Task: estimate the DFT-r2SCAN result for a Ga atom (bonded to 4 O; 3.20 Å from the defect) at an O vacancy holding one H (charge +1; as H on metal; the missing O was bonded to 3 In; nearest metals In at 2.0 Å, In at 2.1 Å, In at 2.3 Å, Zn at 3.1 Å and In at 3.1 Å) in non-crystalline InGaZnO4 (remark: not checked against measurements; a learned potential made the glass; without the cell's charged background, about 0.2 eV higher per unit of positive charge; with the core hole its sign may differ).
Answer: Ga 1s binding energy shift without final-state effects, relative to the Ga average in the defect-free film -0.04 eV and change in the atom's initial-state Ga 1s binding energy on introducing the defect -0.08 eV